At the harmonic transition-state theory on optB88-vdW//rev-vdW-DF2 level, the reaction Br2* → 2 Br* on Si-terminated hexagonal MoSi2(10-11) (remark: the same calculation in rev-vdW-DF2 missed its lab check on barriers; the surface itself rearranges; no saddle, as the path falls straight to the products; a reactant or product has no intact minimum) shows a log10(k$_{rev}$/s⁻¹) at 300 °C, per site at unit coverages of -11.2.
At the harmonic transition-state theory on rev-vdW-DF2 level, HF* → F* + H* on C-precovered Mo(110) (11.6 C/nm²) (1.12 nm² cell) (remark: this method missed its lab check on clean surfaces' barriers; the surface itself rearranges; the layer rearranges into a lower form than its reference; the layer has a lower arrangement that the search missed; counts from the reactant's rearranged layer; the search may have missed a lower arrangement of the layer; may include a further rebuilding of the surface) shows a log10(k$_{rev}$/s⁻¹) at 300 °C, per site at unit coverages of -5.4.